{"compound": "ZnO", "system": "Ga-Li pair (GaZn–LiZn), charge 0, atom: Li with 4 O at 1.95 to 2.06 Å, part of the defect", "method": "PBEsol ΔSCF on r²SCAN geometries", "remark": "such values missed their lab check, which had only other elements", "Li 1s BE shift referenced to the lithium-on-zinc defect with charge -1 [eV]": 0.51}